{"compound": "AlN(10-10) clean surface", "system": "neutral B atom on Al's site, surface cell area 1.23 nm²", "method": "r2SCAN+rVV10", "mean B–host bond length ⟨d⟩ at a site in the outermost atomic layer [Å]": 1.52, "mean distance from B in the second atomic layer to its bonded host neighbours [Å]": 1.64, "⟨d(B–host)⟩ for B in atomic layer 3 [Å]": 1.67, "mean B–host nearest-neighbor distance in the fourth atomic layer [Å]": 1.67, "average B–host bond length for B in the sixth atomic layer [Å]": 1.67}